Crystal & Symmetry & System & Functional & Mean nearest-neighbour distance [Å] & Separation of the film's two opposite outermost atomic planes [Å] & Separation of the closest pair of atoms [Å] \\
\hline
PdCoFe(100) surface & I4mm & thickness t = 4.3 Å & DFT-PBE & 2.416 & 3.407 & 2.270 \\